Crystal, Space group, Case, Functional, Remark, Result
GeBi6Te10, R-3m, -1.2% biaxial strain in the (0001) plane, r2SCAN+D3(BJ), -, εzz (z normal to the (0001) plane) 1.279 %
SrLaGaO4, I4mm, -, HSE06, doubtful: it includes the strain energy of another functional's geometry, ΔEf -2.86 eV atom⁻¹